DFT results

Calculations on a Na atom occupying a Zn lattice site paired with an O vacancy in wurtzite zinc monoxide (global-minimum configuration found for each charge state) with DD-r²SCAN (remark: not checked against measurements) yield a min eig(Pij), elastic dipole tensor, q = +1, EF − E_VBM = 0 (positive for expansion) of 10.9 eV, a P2 (principal elastic dipole components ordered P1 ≤ P2 ≤ P3, positive = expansive), q = +1, EF = E_VBM of 13.8 eV and an elastic dipole tensor, max. principal value (q = +1, EF at VBM, > 0 for expansion) of 14.2 eV. Calculations on a surface O atom (bonded to H and Si, and to Al of the adsorbate; donating an H bond to O; level with the adsorbate-free surface's top heavy atom) beside intact adsorbed AlMe2Cl on Si(100)-(2×1), with one OH and one H on each dimer, and every OH on the same side of the row (coverage 0.85 per nm²) with r²SCAN+rVV10 yield a d_O-H of 0.98 Å, a d_O-Si of 1.74 Å, a r(O_surf–Al_ads) of 1.91 Å and a H···acceptor distance of the hydrogen bond donated to O of 1.89 Å. Calculations on the reaction O-GaMe2* + H2O → O-GaMe(OH)* + CH4 (co-reactant's ligand exchange; following O-H* + GaMe3 → O-GaMe2* + CH4; the grafted Ga is bonded to one O and one OH of the surface) on hydroxylated rutile SnO2(110) with 4.7 terminal and 4.7 bridging OH groups per nm² (1.29 nm² surface cell) with transition-state theory on RPBE//r²SCAN+rVV10 (remark: r2SCAN+rVV10 missed its lab check on barriers; sensitive to the slab's thickness) yield a lg(k/s⁻¹), adsorbed state → TS, at 300 °C of 2.9 and a lg(k/s⁻¹), adsorbed state → TS, at 400 °C of 4.5. Calculations on the reaction Ru(EtCp)* + H2 → RuH(EtCp)* + H* (with that H on an atom that held the fragment) on amorphous HfO2 surface with 6.7 OH groups per nm² after bis(ethylcyclopentadienyl)ruthenium reacts with O-H* to form O-Ru(EtCp)* and release ethylcyclopentadiene (1.19 nm² supercell) with rev-vdW-DF2//r²SCAN+rVV10 (remark: not checked against measurements; one patch of a glass that a learned potential made; the reference surface relaxed to a lower form) yield a TS energy relative to separated reactants of 0.58 eV and a reaction energy from the separated reactants to the adsorbed products of 0.56 eV.